Computed values

rock-salt ZnSe | r2SCAN+rVV10 | density: 6.47 g/cm³ | cohesive energy: 2.74 eV/atom | states at Fermi level: 0.233 per eV per atom; vs measured: ZnSe (F-43m): density 5.27 g/cm³ (Irtran 4), cohesive energy 2.58 eV per atom (heats of formation)
KNbNF3 [Cc], no spin | r2SCAN+rVV10 | density: 3.68 g/cm³ | cohesive energy: 5.15 eV/atom
BeB2S4 [Pc] | r2SCAN meta-GGA | density: 2.64 g/cm³ | energy above competing phases: 37 meV/atom | cohesive energy: 4.66 eV/atom
PbP2N4 [Cm] | r2SCAN+rVV10 | density: 6.01 g/cm³ | energy above competing phases: -46 meV/atom | cohesive energy: 4.60 eV/atom
CaNb2O6 [Pbcn] | r2SCAN+rVV10 | density: 4.79 g/cm³ | energy above competing phases: -36 meV/atom | cohesive energy: 6.82 eV/atom; vs measured: density 4.72 g/cm³
Al4Sb2O9 [Pbam] | r2SCAN meta-GGA | density: 4.68 g/cm³ | energy above competing phases: 0 meV/atom | cohesive energy: 5.69 eV/atom
Sr5Sn3 [I4/mcm] | r2SCAN+rVV10 | density: 4.40 g/cm³ | energy above competing phases: 6 meV/atom | cohesive energy: 3.29 eV/atom | states at Fermi level: 0.23 per eV per atom
SrAg [Cmcm] | r2SCAN meta-GGA | density: 5.13 g/cm³ | energy above competing phases: -34 meV/atom | cohesive energy: 2.62 eV/atom | states at Fermi level: 0.61 per eV per atom; vs measured: SrAg (orthorhombic, Pnma): density 5.13 g/cm³ (X-ray diffraction)
CsSnSb [Pnma] | r2SCAN+rVV10 | density: 4.66 g/cm³ | energy above competing phases: 44 meV/atom | cohesive energy: 2.75 eV/atom
AgCuI2 [P-4m2] | r2SCAN+D4 | density: 5.76 g/cm³ | energy above competing phases: 26 meV/atom
CaSmNiO4 [I4mm] | r2SCAN meta-GGA | density: 6.32 g/cm³ | energy above competing phases: 35 meV/atom | states at Fermi level: 0.13 per eV per atom
Ba3SnSi2O9 [C2/c] | r2SCAN+rVV10 | density: 4.55 g/cm³ | energy above competing phases: 114 meV/atom | cohesive energy: 5.96 eV/atom
Ag2ZnSnO4 [Pna21] | r2SCAN+rVV10 | density: 6.66 g/cm³ | energy above competing phases: 168 meV/atom | cohesive energy: 3.90 eV/atom
BaCaAs [I4/mmm] | DFT (PBEsol) | density: 4.49 g/cm³ | states at Fermi level: 0.25 per eV per atom
MgTl3 [Imm2] | r2SCAN meta-GGA | density: 9.67 g/cm³ | energy above competing phases: 49 meV/atom | cohesive energy: 1.96 eV/atom | states at Fermi level: 0.44 per eV per atom
ZrO(ClO2)2 [P4bm] | r2SCAN+rVV10 | density: 2.87 g/cm³ | energy above competing phases: 364 meV/atom | cohesive energy: 4.00 eV/atom